Calculated properties

| formula | space group | theory | result |
|---|---|---|---|
| Ba4SbS2 | Cmcm | BEEF-vdW | density of states within about 0.4 eV of the Fermi level 0.568 states/eV per atom |
| TaNb2W13 | Amm2 | DFT-r2SCAN | density of states within about 0.4 eV of the Fermi level 0.377 states/eV per atom; energy of mixing from Ta3W13 and Nb3W13 in the Amm2 structure 1.716 meV/atom |